HSE06 gives an interstitial O atom near the interface of a HfSiO4 layer on Si(001) (7.1 Å into the amorphous HfSiO4 from interface 2, the lower (001) face of Si against HfSiO4, bonded to 1 Hf + 1 O at charge 0, bonded to 1 Hf + 1 Si at charge -2) (remark: one site in one model; shallow levels aren't counted) a stable charge across the gap of Si of -2 e. HISS predicts that a regular Si-Si bond with added H and OH near the interface of Si4O5N2 on Si(001) (0.1 angstroms inside the Si4O5N2 (amorphous) from interface 2) (remark: one site in one model; shallow levels aren't counted; a lower structure may be missing; its depth differs with its charge) has a stable charge across the gap of Si of 0.00 e. HSE06 gives oxygen vacancy (V_O) in the vicinity of the SiO2/Si(001) interface (0.5 angstroms inside the SiO2 (amorphous) from interface 1) (remark: one site in one model; shallow levels aren't counted) a stable charge across the gap of Si of 0.00 e. r²SCAN gives O_N at a two-Si-backed N dangling-bond site near the Si2N2O/Si(001) interface (3.2 angstroms inside the Si2N2O (amorphous) from interface 2) (remark: one site in one model; shallow levels aren't counted) a stable charge across the gap of Si of 0.00 e.